First-principles data

Si–O bond-breaking reaction of the HF2⁻ anion with the silylated oxide or low-κ film model cluster Si(C2H5)(CH3)2-OSiH3 in water, microsolvated by 3 extra waters, 1 mol/L etchant, associative route by ωB97M-V/C-PCM//B3LYP-D4 (remark: this method missed its lab check) -> ΔG‡(25 °C, largest rise from reactants or any earlier minimum) 93.7 kJ mol⁻¹, common logarithm of the transition-state theory (TST) rate per bond per second in 1 molar etchant at 25 °C -3.6
aqueous-phase oxidation of GaCl2(H2O)-PH2 (a model cluster for GaP) with H2O2 at the Ga-P bond, extra explicit H2O: 3, etchant: 1 mol/L, reaction type: multistep oxidation by ωB97M-V/C-PCM//B3LYP-D4 (remark: this method missed its lab check; B3LYP-D4 and ωB97M-V disagree, so the saddle may be misplaced; probably too high, as this functional overestimates saddles with a long O-O bond; the metal has fewer neighbors than in many solids, so may react far more easily than its film; the metal may hold too few waters; ωB97M-V's barriers on metals are below measured ones) -> ΔG‡(25 °C, largest rise from reactants or any earlier minimum) 88.9 kJ mol⁻¹, common logarithm of the transition-state theory (TST) rate per bond per second in 1 molar etchant at 25 °C -2.8
attack of HF(aq) that breaks the Si–N bond of SiF3-NHSiH3 (a cluster representing silicon nitride), microsolvated by 4 extra waters, 1 mol/L etchant, associative route, not the most favorable path found by LC-ωPBE-D3(BJ)/SMD//B3LYP-D4 (remark: this method missed its lab check; ωB97M-V's Si-N barriers are far below those from measured etch rates) -> ΔG‡(25 °C, largest rise from reactants or any earlier minimum) 49.0 kJ mol⁻¹
In–N bond cleavage in InCl2(H2O)-NHIn(OH)2(H2O) (a cluster model of InN) by OH⁻ in aqueous solution, extra explicit H2O: 3, etchant: 1 mol/L, reaction type: hydrolysis by PBE0-D3(BJ)/SMD//B3LYP-D4 (remark: this method missed its lab check; the metal has fewer neighbors than in many solids, so may react far more easily than its film; the metal may hold too few waters; ωB97M-V's barriers on metals are below measured ones; forms with a further bridge, which can be much lower, were left out) -> ΔG‡(25 °C, largest rise from reactants or any earlier minimum) 54.8 kJ mol⁻¹, common logarithm of the transition-state theory (TST) rate per bond per second in 1 molar etchant at 25 °C 3.2